Computed values

Compound & Symmetry & System & Functional & Remark & Result \\
\hline
amorphous Ga-Zn oxide (Ga:Zn = 1:5) & - & O atom (neighbours Zn at 1.96 Å (which has 4 O), Zn at 1.97 Å (4 O), Zn at 2.02 Å (4 O), Zn at 2.07 Å (4 O)), defect-free, quenched sample 4, 1 eV broadening, energy scale calibrated to ZnO's measured peak & r²SCAN with a full core hole & such values missed their lab check; a learned potential made the glass & E_onset (O K-edge, σ = 0.25 Mb) 532.28 eV; centroid energy of the O K-edge absorption spectrum between 528 and 548 eV 538.35 eV; energy position of peak 1 of 2 in the O K-edge X-ray absorption near-edge structure 534.9 eV; photon energy of O K-edge absorption peak 2 of 2 542.4 eV \\
a-In–Ga–Zn–O with cation ratio In:Ga:Zn = 1:3:2 & - & O atom (bonded to 2 Ga and 1 Zn; 2.80 Å from the defect) at interstitial H (charge +1; as a hydroxyl; nearest metals Ga at 2.3 Å, Zn at 2.4 Å, Zn at 2.4 Å, Ga at 2.7 Å and Zn at 2.7 Å) & LAK on r²SCAN geometries & such values missed their lab check; a learned potential made the glass & oxygen-17 quadrupolar coupling C_Q 5.93 MHz \\
ferroelectric orthorhombic HfO2 & - & Mg–Ta complex (MgHf–TaHf), charge -2, spin 1/2, about C1 symmetry, nucleus: Hf with 7 O at 1.98 to 2.27 Å, 3.88 Å from the atom with the most spin & hybrid DFT (HSE06) & hardly checked against measurements for such a metal; the electron may be partly the host's own; the isotropic part lacks core polarization & smallest-magnitude principal value of the ¹⁷⁷Hf hyperfine tensor 5.57 MHz; ¹⁷⁷Hf A-tensor eigenvalue of intermediate magnitude 5.66 MHz; ¹⁷⁷Hf principal hyperfine coupling constant (largest in magnitude) 7.08 MHz \\
4H-SiC & P63mc & interstitial Rh, 4H polytype, charge +2, spin 1/2, about Cs symmetry, nucleus: C with 4 Si at 1.91 to 2.01 Å and 1 Rh at 2.20 Å, 2.2 Å from the atom with the most spin, mean of 2 alike & r²SCAN on HSE06 geometries & - & spin density integrated over the atom's Voronoi cell 0.012 electrons \\
(0001)-oriented α-Al2O3 with its surface hydroxylated to 15.3 bridging OH per nm² & - & surface O atom (bonded to 2 Al, and to W of the adsorbate; level with the adsorbate-free surface's top heavy atom) beside the adsorbed product of the step O-H* + O-WCl4* → (O)2WCl3* + HCl (earlier: WCl5 binds at O-H and loses Cl as HCl), adsorbed at an areal density of 0.73/nm² & r²SCAN on r²SCAN+rVV10 geometries & the product may have lower forms & Q_Bader of O (ground state) -1.34 e; Bader atomic charge q(O) in the core-hole final state, hole charge counted -0.84 e \\
a-In–Ga–Zn–O with cation ratio In:Ga:Zn = 1:2:1 & - & O atom (bonded to 2 Ga and 1 Zn at 1.83 to 1.92 Å), melt-quench model no. 5, without defects & HSE06 on r²SCAN geometries & such values missed their lab check; a learned potential made the glass & oxygen-17 quadrupolar coupling C_Q -4.37 MHz \\
SiO2(101) (α-cristobalite, 4.9 single silanols/nm²) & - & band of the antisymmetric C-H stretch of CH3 bonded to N (the higher in wavenumber of 2 such; one mode per cell) at the reacting site after the step O-HfCl3* + MeNH2 → O-HfCl2(NHMe)* + HCl (earlier: HfCl4 binds at O-H and loses Cl as HCl), in-plane cell area of 1.6 nm² & rev-vdW-DF2 & such values missed their lab check in r2SCAN+rVV10; the product may have lower forms & harm. freq. 3032 1/cm \\
hydrolysis of B-N in B(NH2)(OH)-NHB(NH2)2 (boron nitride cluster model) by H2O, H3PO4-assisted, in aqueous solution & - & 3 added explicit waters, c(etchant) = 1 mol/L, associative path instead of the lowest path located & PBE0-D3(BJ)/SMD//B3LYP-D4 & this method missed its lab check & overall free-energy barrier ΔG‡ (25 °C, largest climb from the reactants or any earlier minimum) 40.1 kJ/mol \\
Pt(111) with one fcc-bound O atom per four top-layer Pt atoms (2×2 periodicity) & - & C atom (in C5H5; bonded to H and 2 C; one of 2 alike) of the adsorbed product of the step RuCp2 → Ru(C5H5)* + C5H5*, adsorbed at an areal density of 0.94/nm² & r²SCAN on r²SCAN+rVV10 geometries & the program warned about the relaxation's electronic state; the product may have lower forms & Q_Bader of C (ground state) -0.04 e; Bader atomic charge q(C) in the core-hole final state, hole charge counted -1.25 e; screening electrons gained by the adsorbate with the core hole (Bader count, which overstates charge transfer) 0.84 \\
diffusion of the pair of substitutional C and a vacancy on Si sites along the Σ11 (113)[1-10] symmetric tilt grain boundary in fluorite CoSi2 & - & - & DFT (r2SCAN) & not checked against measurements & defect segregation energy with respect to bulk CoSi2 (negative = bound) -2.16 eV \\
(10-14) facet of FeCl2 & - & reaction Fe(CH3CN)* + 2 Cl* → Fe vacancy + FeCl2(CH3CN)(g) at a top Fe atom (originally bonded to 5 Cl), surface area of 1.50 nm² per cell & RPBE//r²SCAN+rVV10 & not checked against measurements; includes a rearrangement of the surface; its electronic state is in doubt; the vacancy's form may be peculiar to r2SCAN+rVV10 & ΔE_des of the etch product -0.25 eV \\
(100)-oriented Si0.5Ge0.5 in the 2×1 dimer reconstruction with one chemisorbed H at every dimer atom & - & surface Si atom (bonded to H, Si and Ge, and to C of the adsorbate; 0.1 Å above the adsorbate-free surface's top heavy atom) beside reacted ZnMe2 (split into CH3Zn (on Ge) and CH3 (on Si)), adsorbed at an areal density of 0.82/nm² & r²SCAN ΔSCF on r²SCAN+rVV10 geometries & its lab check passed, but had no case like this; one random arrangement of the alloy; other products may be lower & BE(Si 2p3/2) relative to E_vac of the surface prior to adsorption (single-line experimental calibration) 104.38 eV; Si 2p3/2 chemical shift referenced to the substrate's own Si 2p3/2 line 0.42 eV; initial-state Si 2p3/2 chemical shift referenced to the substrate signal -0.07 eV; screening component of the substrate-referenced silicon 2p3/2 binding-energy shift 0.49 eV \\
Al-site Ti in the Σ5 (210)/[001] symmetric tilt GB of NiAl with the CsCl structure & - & solute coverage of 1.36 nm⁻² & DFT-PBEsol & not checked against measurements & segregation energy at the most favourable site relative to the corresponding bulk NiAl site, negative if bound -0.56 eV \\
aqueous cleavage of the Ge-Ge bond of Ge(OGeH3)(GeH3)2-GeH3 (a cluster model of germanium under its native oxide) by water & - & 3 additional explicit water molecules, pure water, associative mechanism & ωB97M-V/SMD//B3LYP-D4 & this method missed its lab check & ΔG of the reactant complex vs. separated reactants (25 °C) 9.2 kJ/mol; Gibbs energy change from the separated reactants to the first intermediate (adduct) at 25 °C 137.4 kJ/mol; G_rel of the second TS (Ge–Ge bond rupture, 25 °C, zero at the isolated reactants) 142.4 kJ/mol; free energy of intermediate 2, with the bond cleaved and a new group on the centre, relative to the isolated reactants at 25 °C 135.0 kJ/mol; ΔGPC relative to isolated reactants (T = 25 °C) 12.9 kJ/mol \\
Mg single atom on defective free-standing 1H-MoSe2 monolayer with a four-atom vacancy (1 Mo + 3 neighbouring Se) cut from the upper side & - & - & HSE06+rVV10 on r²SCAN+rVV10 geometries & not checked against measurements; leaving the opening costs more & ΔE‡ for downward passage through the sheet, relative to the landing site on the upper face 0.29 eV; activation energy for passing through the sheet from below, starting from the landing site 0.10 eV \\
O vacancy with added NH near the interface of monoclinic HfO2(001) on amorphous SiO2 & - & d = 0.7 Å from interface 1 into m-HfO2 & HISS & one site in one model; not checked against measurements & passivation reaction energy (negative if exothermic) exchanging atoms with N2 molecules and H2 molecules (Fermi level at mid-gap of monoclinic HfO2) 0.27 eV; passivation reaction energy (negative if exothermic) from NH3, releasing H2 (Fermi level at mid-gap of monoclinic HfO2) 1.49 eV \\
NTa & P-6m2 & cleavage through a sheet of Pd on Ta sites in the (10-10) plane, WC prototype, Pd coverage 2.95 nm⁻², i.e. 1 Pd per 4 primitive in-plane cells, charge-neutral supercell, cut through an interplanar gap of 1.70 Å, one face N-terminated and the other Ta-terminated & DFT (r2SCAN) & not checked against measurements; r2SCAN probably overstates the clean faces' magnetism & change in the work of rigid separation from the pure host value, per palladium atom -4.53 eV; critical cleavage stress σc for rigid separation 42.9 GPa; peak traction change Δσ_max/σ_max,0 relative to the pure crystal -31.8 % \\
amorphous phase of GeSe & - & reaction Ge-Ge + H2 → Ge-H + H-Ge of one molecule with one Ge-Ge bond, local geometry of one site picked for a low-lying saddle point: 2.7 Å bond from the attacked Ge (bound to 3 Se, 1 Ge) to the leaving Ge (bound to 2 Se, 2 Ge, angles to the bond 101°, 113° and 127°) & r²SCAN on r²SCAN+rVV10 geometries & the same calculation in r2SCAN+rVV10 missed its lab check on reaction energies; a learned potential made the glass; other bonds change too & energy of the product minus that of the free molecule plus the empty glass 0.58 eV \\
amorphous oxide of In and Ga in the atomic ratio 1:5 & - & Ga atom (bonded to 4 O at 1.85 to 1.88 Å), melt-quench model no. 3, without defects & HSE06 on r²SCAN geometries & such values missed their lab check; a learned potential made the glass & ⁷¹Ga NMR quadrupolar coupling parameter C_Q -10.9 MHz \\
product complex for the gas-phase silylation reaction MoOF4 + SiH2Cl2 → MoO(SiHCl2)F3 + HF & - & S = 0 & PBE0-D3(BJ)//ωB97X-D3(BJ) & not checked against measurements & enthalpy change from the free reactants at 298 K 58.7 kJ/mol \\
O vacancy with added 2 F near the interface of SiO2 on Si(001) (model 3) & - & depth in Si = 0.3 Å, relative to interface 1 & hybrid DFT (HSE06) & one site in one model; one charge is only metastable; includes a wider rearrangement of the stack; this method missed its lab check & +2/0 CTL with respect to the VBM of Si -0.42 eV; +1/0 CTL with respect to the VBM of Si -0.99 eV \\
Ir & Fm-3m & cleavage through a sheet of Mn on Ir sites in the (111) plane, 3.91 Mn atoms/nm² (1 per 4 primitive surface cells), charge-neutral supercell, cleaved between atomic layers 2.22 Å apart, Mn on the relaxed cleavage surface & DFT (r2SCAN) & - & net Bader charge of manganese 0.99 e; shortest Mn-Ir interatomic distance 2.725 Å; Mn height above the topmost host atom 0.20 Å; atomic magnetic moment of manganese 3.86 μ_B \\
wurtzite AlN & - & Sc–N complex (Sc_Al–N_i), most stable configuration of each charge state & DD-r²SCAN & not checked against measurements & lowest principal value of the force dipole tensor at defect charge q = -1, Fermi level at the top of the valence band (positive when it dilates the crystal) 7.7 eV; intermediate principal value of the elastic dipole tensor (positive = expansive) for charge state -1, Fermi level at the VBM 32.2 eV; largest principal elastic dipole component, q = -1, Fermi level referenced to and set at the VBM (positive sign for lattice dilation) 32.4 eV \\
A-La2O3 & - & Y–Y complex (YLa–YLa), charge -1, spin 1/2, about C1 symmetry, nucleus: Y with 7 O at 2.22 to 2.95 Å, part of the defect, 5.26 Å from the atom with the most spin & DD-PBE0 on HSE06 geometries & the defect's images may have set the spin's place & spin density integrated over the atom's Voronoi cell 0.044 electrons \\
clean (110) surface of tantalum & - & F atom (in F4W; bonded to W, and to Ta of the surface; one of 3 alike) of reacted WF6 (split into F4W (on Ta) and 2 × F (on Ta)), adsorbed at an areal density of 0.81/nm² & r²SCAN ΔSCF on r²SCAN+rVV10 geometries & its lab check passed, but had no case like this; other products may be lower & EB(F 1s) (EF = 0, calibrated to one experimental line) 685.29 eV \\
a-In–Ga–Zn–O with cation ratio In:Ga:Zn = 2:1:3 & - & H that isn't a hydroxyl's at an O vacancy holding one H (charge 0; with one electron trapped on metals) & LAK on r²SCAN geometries & not checked against measurements; a learned potential made the glass; such forms are almost never the stable ones; most sites may ionize in a larger cell; some sites aren't minima in HSE06; some sites have a separate and much higher structure than the next lower charge's & A_iso(¹H) (avg. of 10 sites) 48 MHz; ¹H isotropic hyperfine coupling a_iso (lowest of 10 sites) 1.0 MHz; isotropic part of the ¹H hyperfine tensor (highest value among 10 sites) 122 MHz; site-to-site variation in the isotropic ¹H hyperfine coupling (1σ, 10 sites) 41 MHz \\
alpha-quartz GeO2 & P3121 & vacancy of Ge, net spin 1 μB at charge -1 and 0 μB at charge -2, in a metastable form at charge -1 & DD-r²SCAN & one charge is never the lowest (negative U) & total mass-weighted distortion ΔQ (-1/-2) 7.59 amu^½ Å; largest atom displacement on changing charge state, -1/-2 1.06 Å \\
Ga vacancy with added 2 H near the interface of pseudomorphic Al0.25Ga0.75N on GaN(0001) & - & 4.2 Å into the Al0.25Ga0.75N from interface 1, the Ga face, (0001), of GaN against Al0.25Ga0.75N & HISS & one site in one model; shallow levels aren't counted; a broken-symmetry spin state & lowest-energy charge state with the Fermi level at the GaN valence band edge 1 e; stable charge state at the CBM of GaN -1 e \\
wurtzite-type AlN with calcium substituted on 4.17% and tin on 4.17% of the cation sites & - & zero stress, one Al44Ca2Sn2N48 SQS supercell, coherent switching path through the planar layered-hexagonal structure & r²SCAN+rVV10 & not checked against measurements & transition-state energy for polarization switching, relative to the initial polar state 236.0 meV per formula unit; ΔE between final and initial polarization states, E_final − E_initial, with dopants kept on their original sites 4.0 meV per formula unit; Ps = ΔP/2 along the c axis 130.9 μC cm⁻² \\
SiO2 on Si0.75Ge0.25(110) strained to Si & - & Si dangling bond (backed by three Si, a centre of the Pb family) with N in place of the Si (charge 0; 1.2 Å into the Si0.75Ge0.25 from the interface; nearest its centre are N at 0.0 Å, Si at 1.8 Å and Si at 1.8 Å) in a stack & PBEsol on HSE06 geometries & atoms' shifts narrowly missed their lab check; one small model of the interface & defect-induced initial-state Si 2p binding-energy shift averaged over 2 atoms 1.8 Å from the defect center (lower-valued of 2 site types at that distance) 0.76 eV; defect-induced Si 2p XPS binding energy shift in the initial-state approximation for the one atom of the higher-valued of 2 types located 1.8 Å from the center of the defect 0.82 eV; defect-induced O 1s core-level binding energy shift (initial-state approximation, mean of 2 atoms at 2.9 Å from the defect centre) 0.16 eV; initial-state Si 2p binding energy shift due to the defect, for a single atom 3.4 Å from the defect centre -0.05 eV; defect-induced Ge 2p core-level binding energy shift (initial-state approximation, mean of 2 atoms at 3.4 Å from the defect centre) -0.08 eV; initial-state Si 2p binding energy shift due to the defect, for a single atom 3.6 Å from the defect centre 0.11 eV \\
NW2 & I41/amd & free-standing 0.39 nm thick (001) film, 6-atomic-layer slab, W-terminated on both sides, unrelaxed spacing of 0.14 Å to the subsurface N layer & RPBE on rescaled r²SCAN geometries & this method missed its lab check on elements' work functions & Φ 3.38 eV \\
H-covered Si(111) with one adatom bound to each topmost Si & - & etch step (*Si)3Si• + IF5(g) → (*Si)3SiF + IF4(g) (the dangling bond taking F from IF5), simulation cell of 1.15 nm² & r²SCAN+rVV10 & this method missed its lab check on barriers; semilocal DFT tends to lower or remove radicals' barriers & Ea (from the adsorbed state) 0.23 eV; energy of the transition state with respect to the infinitely separated reactants -0.13 eV \\